dissociative electron capture by gaseous IrOBr to give IrO + Br⁻ by B2GP-PLYP-D3(BJ)//ωB97X-D3(BJ) (remark: not checked against measurements; a ground state's spin is unsure) → thermochemical onset at 0 K 0.46 eV
decomposition of surface-bound CH2CH to surface-bound CH2C and hydrogen adatom on Ru(10-15) by harmonic transition-state theory on optB88-vdW//rev-vdW-DF2 (remark: the same calculation in rev-vdW-DF2 missed its lab check on barriers) → base-10 logarithm of the forward reaction rate constant in s⁻¹ at 200 °C 10.9, base-10 logarithm of the forward reaction rate constant in s⁻¹ at 300 °C 11.4, base-10 logarithm of the forward reaction rate constant in s⁻¹ at 400 °C 11.7, 300 °C reverse rate constant per site at unit coverages, log10(k/s⁻¹) 4.6
amorphous InGaZnO4 (cooled at 270 K/ps), In atom (bonded to 6 O at 2.11 to 2.35 Å), defect-free, quenched sample 7 by r²SCAN (remark: such values missed their lab check, which had only other elements; a learned potential made the glass) → C_Q (e²qQ/h) of ¹¹⁵In -181 MHz, quadrupolar asymmetry parameter ηQ 0.09
dissociative electron capture by gaseous RuCl2Br to give RuCl2 + Br⁻ by CCSD(T)//ωB97X-D3(BJ) (remark: not checked against measurements) → thermochemical onset at 0 K -1.38 eV
amorphous indium gallium zinc oxide with an atomic ratio of In:Ga:Zn = 2:1:1, O atom (bonded to 1 In and 3 Zn; 3.90 Å from the defect) at an O vacancy (charge +2; the missing O was bonded to 1 In, 1 Ga and 2 Zn; nearest metals Zn at 1.9 Å, Ga at 2.0 Å, In at 2.0 Å, Zn at 2.7 Å and Zn at 3.7 Å) by LAK on r2SCAN geometries (remark: such values missed their lab check; a learned potential made the glass; includes a lasting rearrangement of the glass) → ¹⁷O NMR quadrupolar coupling parameter C_Q -1.90 MHz
gaseous IrCp(CO)(NMe3), name: carbonyl(cyclopentadienyl)(trimethylamine)iridium by binary-encounter-Bethe (BEB) theory on Hartree-Fock orbitals with an ωB97M-V threshold (remark: not checked against measurements; Hartree-Fock's electronic state may differ from DFT's) → ionization rate constant Kiz for Maxwellian electrons at Te = 2 eV 2.2e-15 m³/s, ionization rate constant Kiz for Maxwellian electrons at Te = 3 eV 1.1e-14 m³/s, ionization rate constant Kiz for Maxwellian electrons at Te = 5 eV 5e-14 m³/s, ionization rate constant Kiz for Maxwellian electrons at Te = 10 eV 2.2e-13 m³/s
SiO2 (amorphous, Si:OH = 6:1, model formula Si36O75H6), reaction Si-OH + H2O → Si-OH + H2O of one molecule with one Si-OH bond, for cleavage of one typical Si–O bond of length 1.62 Å, Si center bound to 4 O, departing O bound to 1 H and 1 Si, Si–O–H angle 118° by r2SCAN+rVV10 (remark: the glass is a bond-switching model) → zero-point shift in the energy of the molecular precursor state at the bond (free gas and empty glass as reference) 0.13 eV
a rearranged form of amorphous SiO2 with F, after adsorbing 0.7 HF per nm², 1.45 nm² cell by r2SCAN+rVV10 (remark: a rebuilt layer, which a real surface needn't reach; one patch of a glass that a learned potential made) → valence band edge of the top half of the slab, referenced to the vacuum level -8.92 eV, lowest empty level of the top half of the slab, measured from vacuum -2.22 eV
substitutional Cl at the O site in an amorphous HfO2 stack between TaN(001) electrodes with 4.8 extra O/nm², 2.0 Å from the outermost atomic plane of the electrode at interface 1, coordinated by 2 Hf and 1 Ta, 8.0×10¹³ cm⁻² by GGA-PBEsol (remark: one site in one model; includes a wider rearrangement of the stack; only its sign was checked against measurements) → electron Schottky barrier shift (positive if the effective work function rises) -0.17 eV
aqueous-phase ligand exchange [Zn(H2O)6]²⁺ + H2PO2⁻ → [Zn(H2PO2)(H2O)5]⁺ + H2O, ligand, in any protonation state: hypophosphite by ωB97M-V/SMD//B3LYP-D4 with no outer waters (remark: this method missed its lab check; the method's mean absolute error on like measurements is 8.1 log units) → log10 of the complex formation constant at 25 °C 6.2, standard molar Gibbs energy of reaction at 25 °C -35.3 kJ mol⁻¹
Si–O bond-breaking reaction of water with SiF3-OSiH3 (a cluster mimicking SiO2) promoted by F⁻(aq), microsolvated by 3 extra waters, 1 mol/L etchant, associative route by ωB97M-V/C-PCM//B3LYP-D4 (remark: this method missed its lab check) → ΔG(separated reactants → reactant complex) at 25 °C 33.7 kJ mol⁻¹, Gibbs free energy at 25 °C of adduct intermediate Int1 referenced to the infinitely separated reactants -34.1 kJ mol⁻¹, Gibbs free energy of TS2 (Si–O bond formation) relative to the separated reactants at 25 °C -19.2 kJ mol⁻¹, ΔG(IM2) relative to isolated reactants (adduct, T = 25 °C) -39.0 kJ mol⁻¹, free energy of adduct intermediate IM3 with respect to the isolated reactants at 25 °C 2.4 kJ mol⁻¹, ΔG(TS4) vs. separated reactants (Si-F breaks, H transfer, 25 °C) 17.8 kJ mol⁻¹
Janus WSSe monolayer (Se-W-S, S facing up) on a single MoSe2 layer in AbA BcB registry, bottom-up stacking notation, uppercase anions, strained into a commensurate 1×1 cell by rev-vdW-DF2 (remark: not checked against measurements) → electrostatic potential of the top vacuum region relative to the bottom one -722.9 mV, interlayer shear mode (SM) frequency for rigid layers 16.3 cm⁻¹, out-of-plane rigid-layer mode frequency 28.1 cm⁻¹
gas-phase ligand substitution of the iridium acetylacetonate complex Ir(acac)(CO)2 with SiH2I2 yielding IrI(CO)2 and SiH2IOC(CH3)(CHC(CH3)(O)), acac: acetylacetonate by transition-state theory with Eckart tunneling on PW6B95-D3(BJ)//ωB97X-D3(BJ) (remark: not checked against measurements) → log10 of the high-pressure-limit rate constant (cm³ molecule⁻¹ s⁻¹) at 100 °C -25.4, log10 of the high-pressure-limit rate constant (cm³ molecule⁻¹ s⁻¹) at 200 °C -23.4, log10 of the high-pressure-limit rate constant (cm³ molecule⁻¹ s⁻¹) at 300 °C -22.0, log10 of the high-pressure-limit rate constant (cm³ molecule⁻¹ s⁻¹) at 400 °C -21.1
gaseous IrF(CO)3, name: tricarbonylfluoroiridium by binary-encounter-Bethe (BEB) theory on Hartree-Fock orbitals with an ωB97M-V threshold (remark: not checked against measurements; Hartree-Fock's electronic state may differ from DFT's) → total ionization cross section at an incident electron energy of 70 eV 13.1 Å², total ionization cross section at an incident electron energy of 100 eV 13.5 Å², total ionization cross section at an incident electron energy of 200 eV 11.8 Å², total ionization cross section at an incident electron energy of 500 eV 7.45 Å², total ionization cross section at an incident electron energy of 1000 eV 4.66 Å²
Al vacancy on Al-terminated D019 Al3Y(10-11), ideal surface with the energetically preferred termination by r²SCAN (remark: not checked against measurements; uses lower magnetic states in which it wasn't relaxed; this ideal face wouldn't be stable in equilibrium) → attempt frequency ν0 (Vineyard) along [010] 85 THz, imaginary frequency of the transition state for diffusion along [010] (absolute value) 4.2 THz
Ge3≡Ge• dangling bond near the SiO2/Ge(001) interface, 0.7 Å into the Ge from interface 1, total charge +1, reaction: Ge-H + H in a bond of the channel → bare Ge + H2 by r2SCAN + transition-state theory with a kT/h prefactor (remark: one path at one site in one model; not checked against measurements) → order of magnitude, log10(k/s⁻¹), of the forward rate with zero-point vibrational energy correction at 125 °C 2.6, order of magnitude, log10(k/s⁻¹), of the forward rate with zero-point vibrational energy correction at 400 °C 7.0, log10 of the ZPE-corrected reverse rate constant in s⁻¹ at 125 °C 4.8, log10 of the ZPE-corrected reverse rate constant in s⁻¹ at 400 °C 8.3